DFT results

Within HSE06, MgLaAl2 in P4/mmm is found to have a single-crystal elastic constant C33 of 115.6 GPa, a single-crystal elastic constant C44 of 53.22 GPa, a VRH Poisson's ratio of 0.179, a longitudinal sound velocity vl (polycrystalline) of 5.552 km/s, a shear sound speed (polycrystalline) of 3.472 km/s and a θD^el of 396.8 K. Within HSE06, La2InCuSi2 in P-6m2 is found to have a single-crystal elastic constant C33 of 105.1 GPa, a single-crystal elastic constant C44 of 51.64 GPa, a VRH Poisson's ratio of 0.238, a longitudinal sound velocity vl (polycrystalline) of 4.828 km/s, a shear sound speed (polycrystalline) of 2.831 km/s and a θD^el of 325.8 K. Within HSE12, LiAlSiSe4 in I-4 is found to have a single-crystal elastic constant C33 of 48.12 GPa, a single-crystal elastic constant C44 of 30.89 GPa, a VRH Poisson's ratio of 0.241, a longitudinal sound velocity vl (polycrystalline) of 3.865 km/s, a shear sound speed (polycrystalline) of 2.258 km/s and a θD^el of 258.0 K. Within PBEsol, ZnZrO3 in R-3 is found to have a single-crystal elastic constant C33 of 215.5 GPa, a single-crystal elastic constant C44 of 27.50 GPa, a VRH Poisson's ratio of 0.391, a longitudinal sound velocity vl (polycrystalline) of 6.076 km/s, a shear sound speed (polycrystalline) of 2.568 km/s and a θD^el of 382.6 K.